Computed values

Q: What does r2SCAN+rVV10 give for the reaction [CH3O3S]* + MoCl5 → Cl* + [CH3O3S]MoCl4 at a full inhibitor layer of methanesulfonic acid (bound by MeSO3H + OH* → CH3SO3* + H2O; 3.4 per nm²), less one molecule per cell, on amorphous SiO2 with 4.1 OH per nm² (1.45 nm² cell) (remark: not checked against measurements; a higher saddle may lie on the way; from a constrained structure, not a true saddle; one patch of a glass that a learned potential made; the slab has a lower form)?
A: The TS energy relative to separated reactants is 0.39 eV and the barrier height measured from the adsorbed state is 1.35 eV.